DFT results

Task: estimate the r2SCAN result for the (0001) surface of SrCaAu4 (P6/mmm) (ending in half a plane of Sr over 2 Au).
Answer: γ_surf 0.85 J m⁻²

Task: estimate the HSE06 result for a (10-11)-oriented surface of Ba7Zr(BO3)6 (R-3) (outermost layer BO, subsurface O, from the bulk band edges).
Answer: CBM depth below vacuum 0.94 eV

Q: What does r2SCAN+rVV10 with HSE06 band edges give for vanadium incorporated on the Mg sublattice in ordered Mg0.75Hg0.25Se (Pmn21) (4b lattice site, (x, y, z) = (0.25, 0.33, 0.5), growth limit where this defect forms most easily)?
A: The defect formation energy with EF halfway between the VBM and CBM is 0.80 eV.

Q: What does r2SCAN give for a (100)-oriented surface of AgPdAuF6 (P42nm) (outermost layer F, subsurface 2 F, from the bulk band edges)?
A: The CBM depth below vacuum is 6.70 eV.

Q: What does r2SCAN give for a dilute Cu solute in Hf2Ga (I4/mcm) (remark: it replaces Ga; with a chemical potential of -1.4 eV for the replaced atom)?
A: The impurity solution energy relative to its pure element is -0.03 eV.

Q: What does r2SCAN with HSE06 band edges give for F incorporated on the O sublattice (FO) in BaSr2O3 (Immm) (2d site at (0.5, 0, 0.5), at the chemical potential limit giving the lowest defect formation energy)?
A: The energy of formation for net charge +1 with the electron chemical potential at the VBM is -2.91 eV and the energy of formation for net charge 0 with the electron chemical potential at the VBM is 1.01 eV.

Task: estimate the r2SCAN result for a (102)-oriented surface of Mg4(CN2)N2 (Pnma) (outermost layer N (out of MgCN5), subsurface C (out of MgC), Mg (out of MgC), Mg, MgN, MgCN4 (out of MgCN5) and 2 N, from the bulk band edges).
Answer: IP 4.44 eV

Task: estimate the HSE06 result for a (02-21)-oriented surface of Cu3VTe3S (R3m) (outermost layer V, subsurface TeS, from the bulk band edges).
Answer: IP 4.13 eV

Task: estimate the HSE06 result for a (001)-oriented surface of AgP2 (silver diphosphide) (P21/c) (outermost layer P, subsurface Ag, from the bulk band edges).
Answer: IP 4.99 eV

Task: estimate the r2SCAN result for the (110) surface of B2 ScCu (Pm-3m) (ending in ScCu over ScCu).
Answer: Cu surface-atom displacement along the outward normal, referenced to the slab center -0.25 angstrom and Sc surface-atom displacement along the outward normal, referenced to the slab center 0.06 angstrom

Q: What does DD-RSH-CAM give for a N-site vacancy (v_N) in Ca3VN3 (Cmcm) (Wyckoff position 8g (0.19, 0.62, 0.25))?
A: The double donor level (+2/+1) above Ev is 0.57 eV, the double donor level (+2/+1) below Ec is 1.75 eV, the donor level (+1/0) above Ev is 1.67 eV and the donor level (+1/0) below Ec is 0.65 eV.

Q: What does r2SCAN+U give for Ba2MnB6O12 (R-3)?
A: The net magnetic moment μ is 0.24 μB/atom.